Simulation summary

monoclinic Cu$_{2}$O$_{5}$Sn (P2$_{1}$/c, no. 14) by r2SCAN+rVV10 -> V/N 10.3 Å³/atom